Relaxed structures from a DFT study of Cr on B's site in BN (F-43m)

They can include metastable forms, forms that only their symmetry keeps from distorting, and reference structures, such as a clean host or a free molecule. Many lattices were held, and may come from another functional. Learned potentials proposed many of the starting structures, and made any amorphous part.

A supercell with the defect (107 B, 1 Cr and 108 N atoms, charge -1, net moment 4 μB), relaxed in HSE06:
216
Lattice="0 10.8294 0 -10.8294 0 0 0 0 10.8294" pbc="T T T"
B -7.218 0.001 0
Cr -0.013 0.015 0.013
B -8.992 1.834 0.03
B -5.414 1.807 -0.001
B -7.203 3.626 0.004
B -9.022 5.415 0
B -5.415 5.415 0
B -1.806 5.414 -0.001
B -3.626 7.203 0.005
B -0.001 7.22 0.001
B -5.415 9.022 0
B -1.837 8.994 0.032
N -6.312 0.905 0.905
N -2.71 0.897 0.897
N -4.513 2.711 0.903
N -0.896 2.707 0.896
N -8.078 2.751 0.908
N -9.923 4.515 0.905
N -6.307 4.522 0.904
N -2.71 4.513 0.903
N -8.118 6.315 0.904
N -4.522 6.306 0.904
N -0.905 6.313 0.905
N -9.93 8.116 0.902
N -6.315 8.118 0.904
N -2.751 8.077 0.908
N -8.113 9.929 0.903
N -4.516 9.923 0.905
N -9.738 1.068 1.076
N -1.079 9.744 1.08
B -8.99 0.029 1.84
B -5.414 -0.001 1.807
B -10.786 1.838 1.842
B -7.204 1.815 1.815
B -3.606 1.801 1.801
B -9.011 3.624 1.813
B -5.411 3.613 1.807
B -1.801 3.605 1.801
B -7.216 5.418 1.807
B -3.612 5.41 1.807
B 0.001 5.414 1.806
B -9.027 7.221 1.803
B -5.418 7.216 1.807
B -1.815 7.205 1.815
B -7.22 9.027 1.803
B -3.625 9.011 1.814
B -0.032 8.994 1.839
B -1.841 10.788 1.842
N -4.514 0.903 2.71
N -0.897 0.898 2.711
N -9.917 2.747 2.747
N -6.306 2.715 2.715
N -2.705 2.705 2.705
N -8.114 4.522 2.715
N -4.511 4.511 2.71
N -0.903 4.513 2.71
N -9.925 6.313 2.712
N -6.317 6.317 2.71
N -2.715 6.306 2.715
N -8.122 8.122 2.708
N -4.522 8.113 2.715
N -9.927 9.927 2.718
N -6.313 9.925 2.712
N -2.75 9.918 2.75
N -8.076 0.908 2.752
N -0.908 8.077 2.751
B -7.202 0.004 3.627
B -9.01 1.813 3.625
B -5.41 1.807 3.612
B -1.801 1.801 3.606
B -10.823 3.624 3.624
B -7.214 3.614 3.614
B -3.608 3.608 3.608
B -9.022 5.418 3.613
B -5.414 5.414 3.611
B -1.807 5.41 3.612
B -7.221 7.221 3.609
B -3.614 7.214 3.614
B -0.005 7.203 3.626
B -9.027 9.027 3.61
B -5.418 9.021 3.613
B -1.814 9.011 3.625
B -10.826 10.826 3.61
B -3.625 10.824 3.625
N -9.923 0.905 4.516
N -6.306 0.904 4.522
N -2.71 0.903 4.514
N -8.113 2.715 4.521
N -4.511 2.71 4.511
N -0.903 2.711 4.513
N -9.924 4.521 4.521
N -6.315 4.515 4.514
N -2.71 4.511 4.511
N -8.119 6.318 4.513
N -4.514 6.315 4.514
N -0.904 6.306 4.522
N -9.925 8.117 4.517
N -6.318 8.119 4.513
N -2.715 8.113 4.522
N -8.117 9.925 4.517
N -4.522 9.924 4.522
N -0.905 9.923 4.516
B -9.022 0 5.415
B -5.415 0 5.415
B -1.807 -0.001 5.414
B -7.215 1.807 5.418
B -3.612 1.807 5.41
B 0.001 1.807 5.414
B -9.022 3.613 5.418
B -5.414 3.611 5.414
B -1.807 3.613 5.41
B -7.219 5.415 5.415
B -3.611 5.414 5.414
B 0 5.415 5.415
B -9.023 7.217 5.413
B -5.415 7.218 5.415
B -1.807 7.215 5.418
B -7.217 9.023 5.413
B -3.613 9.021 5.418
B 0 9.022 5.415
N -8.117 0.904 6.314
N -4.522 0.904 6.306
N -0.905 0.905 6.312
N -9.925 2.713 6.313
N -6.317 2.711 6.317
N -2.715 2.715 6.307
N -8.119 4.513 6.318
N -4.514 4.515 6.315
N -0.904 4.522 6.307
N -9.925 6.31 6.311
N -6.316 6.316 6.316
N -2.71 6.317 6.317
N -8.116 8.116 6.311
N -4.513 8.119 6.318
N -0.904 8.118 6.314
N -9.924 9.924 6.314
N -6.31 9.925 6.31
N -2.712 9.925 6.313
B -3.627 0.004 7.202
B 0 0.001 7.218
B -9.027 1.804 7.219
B -5.418 1.807 7.215
B -1.815 1.815 7.204
B -7.221 3.609 7.221
B -3.614 3.614 7.214
B -0.004 3.626 7.203
B -9.023 5.413 7.218
B -5.415 5.415 7.219
B -1.807 5.418 7.216
B -10.826 7.208 7.208
B -7.217 7.217 7.217
B -3.609 7.221 7.221
B -9.016 9.018 7.208
B -5.413 9.023 7.217
B -1.803 9.027 7.219
B -7.207 10.826 7.207
N -9.929 0.903 8.111
N -6.314 0.904 8.118
N -2.752 0.908 8.076
N -8.122 2.708 8.122
N -4.521 2.715 8.114
N -0.908 2.751 8.078
N -9.925 4.516 8.117
N -6.318 4.513 8.119
N -2.715 4.521 8.114
N -8.116 6.311 8.116
N -4.513 6.318 8.119
N -0.904 6.315 8.118
N -9.922 8.089 8.089
N -6.311 8.116 8.116
N -2.708 8.122 8.122
N -8.087 9.923 8.087
N -4.517 9.925 8.117
N -0.903 9.929 8.112
B -5.415 0 9.022
B -1.839 0.029 8.99
B -7.219 1.804 9.027
B -3.625 1.813 9.01
B -0.03 1.834 8.991
B -9.027 3.609 9.027
B -5.418 3.613 9.022
B -1.812 3.624 9.011
B -7.218 5.413 9.023
B -3.613 5.418 9.022
B 0 5.415 9.022
B -9.017 7.209 9.017
B -5.413 7.217 9.023
B -1.803 7.221 9.028
B -10.805 9 8.997
B -7.208 9.018 9.016
B -3.61 9.027 9.027
B -8.997 10.808 8.997
N -1.074 1.066 9.737
N -9.781 9.791 9.778
N -8.112 0.903 9.929
N -4.516 0.905 9.923
N -9.927 2.716 9.928
N -6.313 2.713 9.925
N -2.746 2.746 9.917
N -8.117 4.516 9.925
N -4.521 4.521 9.924
N -0.905 4.515 9.923
N -9.925 6.314 9.925
N -6.311 6.311 9.925
N -2.712 6.313 9.925
N -8.09 8.09 9.922
N -4.517 8.117 9.925
N -0.902 8.116 9.93
N -6.314 9.925 9.924
N -2.718 9.927 9.927
B -1.841 1.838 10.786
B -10.826 3.609 10.826
B -3.624 3.624 10.824
B -7.208 7.208 10.826
B -8.998 9 10.804
B -3.61 10.826 10.826
